Simulation summary

MgO (Fm-3m), B on Mg's site next to Li on Mg's site, charge -1, spin 1/2, about Cs symmetry, nucleus: B with 3 O at 1.51 to 1.58 Å, 1 Li at 2.50 Å and 2 Mg at 2.51 Å, part of the defect and with the most spin by r2SCAN on HSE06 geometries -> e²qQ/h for ¹¹B -1.49 MHz, net spin within the atom's Voronoi cell 0.648 electrons
sinoite (Si2N2O), B_Si-N_O associate, charge +1, spin 1/2, about C1 symmetry, nucleus: B with 3 N at 1.47 to 1.48 Å, part of the defect, 3.42 Å from the atom with the most spin by r2SCAN on HSE06 geometries -> e²qQ/h for ¹¹B 3.31 MHz, net spin within the atom's Voronoi cell 0.000 electrons
h-BN, C_B-V_N associate, at the measured lattice, charge +1, spin 1/2, about C2v symmetry, nucleus: B with 2 N at 1.42 to 1.47 Å, 2.66 Å from the atom with the most spin, mean of 2 alike by r2SCAN on HSE06 geometries -> e²qQ/h for ¹¹B 3.49 MHz, net spin within the atom's Voronoi cell 0.133 electrons
zinc-blende GaAs (F-43m, #216), B_Ga-O_As associate, charge 0, spin 1/2, about C3v symmetry, nucleus: B with 3 As at 2.06 Å, part of the defect and with the most spin by r2SCAN on HSE06 geometries (remark: this charge is never the stable one) -> e²qQ/h for ¹¹B 0.13 MHz, net spin within the atom's Voronoi cell 0.597 electrons